Simulation summary

H/Ge(111) (1 ML, on-top sites), ordered monolayer of the alkyne C20H38 (Ge-H* + R-C≡CH → Ge-CH=CHR*, R = octadecyl), 4.81 molecules/nm², 2 per cell; rev-vdW-DF2 (remark: this kind of calculation missed its lab check); ML thickness (top atom of uncoated substrate to top atom of film, leaving out H) 21.9 angstrom
tetragonal rutile stannic oxide, Nb–In defect pair (NbSn–InSn), charge-state-specific ground-state geometry; DD-r²SCAN (remark: the supercell may bias an open shell's anisotropy; not checked against measurements); minimum principal component of the elastic dipole tensor, charge state +1, Fermi level at the valence band maximum (positive for expansion) -1.5 eV; elastic dipole P_mid (intermediate eigenvalue, positive for outward expansion of the crystal), charge +1, E_F = VBM 4.5 eV; largest elastic dipole eigenvalue at charge +1, Fermi energy at the valence-band maximum (positive if the lattice expands) 10.8 eV
PtAl2 (Fm-3m), Sb migration by the vacancy mechanism, on Al's site, paired with a vacancy of Al; optB86b-vdW on r²SCAN geometries (remark: not checked against measurements; activation energies built on it missed their lab check); 3D migration barrier 1.20 eV; highest transition-state energy among the impurity hops, referenced to the ground-state impurity–vacancy complex 1.20 eV
adsorbed SiH3Cl → adsorbed SiH2Cl + adsorbed H on Ni/Si-terminated NiSi(111) bearing 1.9 Me-amd ligands per nm², 1.54 nm² cell, Me-amd: N,N'-dimethylacetamidinate; RPBE//rev-vdW-DF2 (remark: the layer rearranges into a higher form than its reference, and a lower one may exist; the search may have missed a lower arrangement of the layer; the barrier may be too low, as DFT didn't follow the whole path; getting through the layer probably has a higher barrier; the clean surface's cell may differ in width; the clean surface's value is doubtful; it binds differently on the clean surface); TS energy shift, covered minus clean surface, gas-referenced -0.33 eV
diamond cubic silicon (Fd-3m, #227), Li–Al defect pair (Li_{i}–Al_{Si}), charge 0, C3v symmetry, atom: the defect's Li, with 1 Al and 9 Si as neighbours; DFT (r2SCAN); largest principal self-force constant with all other atoms frozen 4.34 eV/Å²; intermediate principal value of the onsite force-constant tensor Φ_ii (all other atoms clamped) 3.73 eV/Å²; on-site IFC (softest axis, other atoms fixed) 3.67 eV/Å²
3C-SiC(001)-2×1, otherwise covered with H, reaction H2O(g) → OH* + H* (dissociative adsorption) at the two atoms of one dimer (bare Si and bare Si), 1.52 nm² surface cell; r²SCAN+rVV10 (remark: this method missed its lab check on barriers); activation energy with respect to the adsorbed reactant 0.34 eV; apparent barrier referenced to separated reactants -0.95 eV; reverse barrier 3.05 eV
monoclinic hafnium dioxide (P21/c, #14), O–W defect pair (O_{i}–W_{Hf}), charge -1, spin 1/2, about C1 symmetry, nucleus: O with 1 W at 2.05 Å, 2 Hf at 2.06 to 2.09 Å and 1 O at 2.33 Å, 2.05 Å from the atom with the most spin; r²SCAN on HSE06 geometries (remark: the sign means little, as η is near 1); ¹⁷O quadrupole coupling constant 3.52 MHz
a-In–Ga–Zn–O with cation ratio In:Ga:Zn = 1:3:2, O atom (bonded to 1 In, 1 Ga and 1 Zn; 3.14 Å from the defect) at an O vacancy (charge 0; the missing O was bonded to 2 In and 1 Ga; nearest metals In at 1.3 Å, In at 1.8 Å, Ga at 2.9 Å, Zn at 3.3 Å and Zn at 3.5 Å); DFT (r2SCAN) (remark: such values missed their lab check; a learned potential made the glass); ¹⁷O C_Q -4.49 MHz; electric field gradient asymmetry parameter 0.52
Ga2O3 (amorphous), O atom (bonded to 3 Ga at 1.84 to 2.10 Å) (the higher in coupling of 2 such), undefected host, quenched structure no. 7; r²SCAN with semicore states (remark: such values missed their lab check; a learned potential made the glass); ¹⁷O C_Q 5.97 MHz
the gas-phase ligand exchange Cu(dmap)2 + SiH(CH3)3 → CuH(dmap) + Si(CH3)3(OCH(CH2N(CH3)2)(CH3)), dmap: 1-dimethylamino-2-propoxide; transition-state theory with Eckart tunneling on PW6B95-D3(BJ)//ωB97X-D3(BJ) (remark: not checked against measurements); log₁₀ of the rate coefficient in cm³ molecule⁻¹ s⁻¹ at 100 °C in the high-pressure limit -21.9; log₁₀ of the rate coefficient in cm³ molecule⁻¹ s⁻¹ at 200 °C in the high-pressure limit -20.7; log₁₀ of the rate coefficient in cm³ molecule⁻¹ s⁻¹ at 300 °C in the high-pressure limit -19.9; log₁₀ of the rate coefficient in cm³ molecule⁻¹ s⁻¹ at 400 °C in the high-pressure limit -19.3
amorphous InGaZnO4, Zn atom (bonded to 4 O; 2.97 Å from the defect) at an O vacancy with one H 2.2 Å away (charge -1; as H on metal; the missing O was bonded to 1 Ga and 2 Zn; the metals nearest to the vacant site are Zn at 1.6 Å, Ga at 1.7 Å, Zn at 1.7 Å, Zn at 2.7 Å and Zn at 3.3 Å); HSE06 on r²SCAN geometries (remark: such values missed their lab check; a learned potential made the glass; it may ionize in a larger cell; metals trap two of the electrons, and in HSE06 such forms are almost never as stable as charge +1); zinc-67 quadrupolar coupling C_Q 22.6 MHz
gaseous Rh(SiH3)(CO)4, name: tetracarbonyl(silyl)rhodium; binary-encounter-Bethe (BEB) theory on G0W0 levels//ωB97X-D3(BJ) (remark: not checked against measurements); total EI cross section (10 eV) 0.237 Å²; total EI cross section (12 eV) 1.10 Å²; total EI cross section (15 eV) 2.95 Å²; total EI cross section (20 eV) 7.01 Å²; total EI cross section (30 eV) 13.9 Å²; total EI cross section (50 eV) 19.9 Å²